Computed values

Q: What does DFT (PBEsol) give for orthorhombic Ge4 Mo1 Si4 Ti2 W1 [C222]?
A: The density of states within about 0.4 eV of the Fermi level is 0.408 states/eV per atom, the shear modulus (Hill average) is 108.8 GPa, the Young's modulus (Hill average) is 268.0 GPa, the highest zone-centre vibration of the computed cell is 395.5 cm⁻¹, the energy of mixing from TiWGe2Si2 and TiMoGe2Si2 in the F222 structure is -0.268 meV/atom and the Poisson's ratio (Hill average) is 0.232.

Task: estimate the r2SCAN+rVV10 result for a Cu dopant on a Fe site (Cu_Fe) in L10 NiFe [P4/mmm] (1 in 16).
Answer: density of states within about 0.4 eV of the Fermi level 0.621 states/eV per atom, spin polarisation near the Fermi level -56.24 %, net spin moment of the cell 53.89 μB and largest spin moment on one atom 3.033 μB

Q: What does r2SCAN+SOC give for a Pd dopant on an Ir site (Pd_Ir) (site 2 of 5) in tetragonal Hf3 Ir12 V1 [P4/mmm] (1 in 24)?
A: The density of states within about 0.4 eV of the Fermi level is 0.602 states/eV per atom.

Q: What does HSE06 hybrid DFT give for cubic Cu1 In1 Pd1 Rh1 [F-43m]?
A: The density of states within about 0.4 eV of the Fermi level is 0.187 states/eV per atom.

Task: estimate the OFR2 result for a Mn dopant on a Ge site (Mn_Ge) in cubic Fe3 Ge1 [Fm-3m] (1 in 8).
Answer: density of states within about 0.4 eV of the Fermi level 0.899 states/eV per atom, spin polarisation near the Fermi level -28.38 %, net spin moment of the cell 53.02 μB and largest spin moment on one atom 2.515 μB

Task: estimate the r2SCAN+SOC result for monoclinic As5 P1 Y6 [C2/m].
Answer: density of states within about 0.4 eV of the Fermi level 0.079 states/eV per atom

Q: What does vdW-DF3-opt2 give for a neutral vacant Al site (Va_Al) (site 2 of 2) in tetragonal Al3 Hf1 Zr12 [P4/mmm] (32-atom cell)?
A: The density of states within about 0.4 eV of the Fermi level is 1.147 states/eV per atom.

Q: What does HISS+SOC give for TaNbV2N4 [P-6m2]?
A: The density of states within about 0.4 eV of the Fermi level is 0.168 states/eV per atom.

Task: estimate the r2SCAN+SOC result for HfZr3P4 [Pm-3m].
Answer: density of states within about 0.4 eV of the Fermi level 0.440 states/eV per atom

Task: estimate the r2SCAN meta-GGA result for a vanadium dopant on an Al site in B2 nickel monoaluminide [Pm-3m] (1 in 16).
Answer: density of states within about 0.4 eV of the Fermi level 0.482 states/eV per atom, spin polarisation near the Fermi level -1.96 %, net spin moment of the cell 1.914 μB and largest spin moment on one atom 1.074 μB

Q: What does DFT-LDA give for In substituting for Ir in D019 WIr3 [P63/mmc] (1 in 18)?
A: The density of states within about 0.4 eV of the Fermi level is 0.616 states/eV per atom.

Q: What does HSE06+D3(BJ) give for the neutral Se self-interstitial (Se_i) in tetragonal Hf1 Se1 Ta1 [P4/nmm] (24-atom cell)?
A: The density of states within about 0.4 eV of the Fermi level is 0.230 states/eV per atom.

Q: What does HLE17 give for cubic F6 Pd1 Sb1 [Fm-3m]?
A: The density of states within about 0.4 eV of the Fermi level is 0.510 states/eV per atom.

Q: What does HSE06 hybrid DFT give for a neutral vacant In site (Va_In) (site 1 of 2) in triclinic As1 In1 Pd3 [P1] (30-atom cell)?
A: The density of states within about 0.4 eV of the Fermi level is 0.326 states/eV per atom.

Q: What does r2SCAN meta-GGA give for a Pb dopant on a Ga site (Pb_Ga) in hexagonal Al3 Ga2 Sn1 Sr5 [P-6m2] (1 in 6)?
A: The density of states within about 0.4 eV of the Fermi level is 0.308 states/eV per atom.

Task: estimate the DFT (PBEsol) result for orthorhombic As1 Ni1 Sb1 [Pmn2_1].
Answer: density of states within about 0.4 eV of the Fermi level 0.408 states/eV per atom

Task: estimate the OFR2 result for tetragonal As4 Au1 La2 Ni3 [P-4m2].
Answer: density of states within about 0.4 eV of the Fermi level 0.462 states/eV per atom

Task: estimate the r2SCAN meta-GGA result for Ba2MoS4 [I4/mmm].
Answer: density of states within about 0.4 eV of the Fermi level 0.438 states/eV per atom

Q: What does r2SCAN meta-GGA give for a neutral H interstitial (H_i) in tetragonal Au1 Ga2 Sr1 Zn1 [I-4m2] (25-atom cell)?
A: The density of states within about 0.4 eV of the Fermi level is 0.378 states/eV per atom.

Q: What does HSE06 hybrid DFT give for cubic manganese aluminum [Pm-3m]?
A: The density of states within about 0.4 eV of the Fermi level is 0.322 states/eV per atom, the spin polarisation near the Fermi level is -46.73 % and the largest spin moment on one atom is 3.732 μB.
As measured, MnAl (τ, P4/mmm) has an ordered moment of 1.94 μB (for Mn).

Q: What does rMS-RPBEl give for Sc10Ga3Sb3 [P-62m]?
A: The density of states within about 0.4 eV of the Fermi level is 0.719 states/eV per atom.

Q: What does HSE06 hybrid DFT give for a Sn dopant on an Al site (Sn_Al) in tetragonal Al2 Si1 Zr1 [I4/mmm] (1 in 18)?
A: The density of states within about 0.4 eV of the Fermi level is 0.299 states/eV per atom.

Q: What does PBEsol+SOC give for ThSi2-type yttrium disilicide [I4_1/amd]?
A: The density of states within about 0.4 eV of the Fermi level is 0.445 states/eV per atom.

Q: What does AM05 give for a Cu dopant on a Ni site (Cu_Ni) in hexagonal Al3 Ni2 Sc1 [P6_3/mmc] (1 in 16)?
A: The density of states within about 0.4 eV of the Fermi level is 0.439 states/eV per atom.

Task: estimate the SCAN+rVV10 result for tetragonal Al3 Fe4 V1 [P4/mmm].
Answer: density of states within about 0.4 eV of the Fermi level 0.647 states/eV per atom, spin polarisation near the Fermi level -62.98 % and largest spin moment on one atom 0.730 μB

Q: What does r2SCAN meta-GGA give for a Co dopant on a Mn site (Co_Mn) in monoclinic Mn2 Ni7 Y3 [C2/m] (1 in 6)?
A: The density of states within about 0.4 eV of the Fermi level is 0.695 states/eV per atom, the spin polarisation near the Fermi level is -31.89 %, the net spin moment of the cell is 23.01 μB and the largest spin moment on one atom is 3.588 μB.

Q: What does BEEF-vdW give for a Bi dopant on a S site (Bi_S) (site 5 of 7) in trigonal S7 Ta2 Te1 W2 [P3m1] (1 in 21)?
A: The density of states within about 0.4 eV of the Fermi level is 0.329 states/eV per atom.

Task: estimate the r2SCAN meta-GGA result for tetragonal La1 Pd9 Y2 [P4/mmm].
Answer: density of states within about 0.4 eV of the Fermi level 0.395 states/eV per atom

Task: estimate the HSE06 hybrid DFT result for monoclinic Au5 Cu7 [C2/m].
Answer: density of states within about 0.4 eV of the Fermi level 0.211 states/eV per atom

Task: estimate the r2SCAN meta-GGA result for rhombohedral Al8 Nb1 [R3m] (far pair).
Answer: density of states within about 0.4 eV of the Fermi level 0.396 states/eV per atom

Q: What does rVV10 give for a neutral In-on-Pt antisite (In_Pt) (site 3 of 4) in tetragonal In2 Pt9 Zn1 [P4/mmm] (24-atom cell)?
A: The density of states within about 0.4 eV of the Fermi level is 0.592 states/eV per atom.

Q: What does HISS give for a neutral vacant C site (Va_C) (next to 3 Cr and 3 Ta) in trigonal Al2 C2 Cr3 Ta1 [P3m1] (32-atom cell)?
A: The density of states within about 0.4 eV of the Fermi level is 0.256 states/eV per atom.